formula	system	method	remark	relative energy with respect to AbbA BccB stacking [meV per unit cell]	vertical distance between the nearest atomic planes of adjacent layers [Å]
parallel bilayer of GaSe-type AlTe midway between AbbA BccB and AbbA CaaC stacking	sites lettered from the bottom, anions in capitals	r2SCAN+rVV10	not checked against measurements	15.94	3.751
a bilayer of GaSe-type In2SeTe (Se-In-In-Te from the bottom) on GaSe-type In2SeTe (Te-In-In-Se from the bottom) midway between AbbA BccB and AbbA CaaC stacking	sites lettered from the bottom, anions in capitals	optB86b-vdW	not checked against measurements; sensitive to the choice of valence shells	26.33	3.091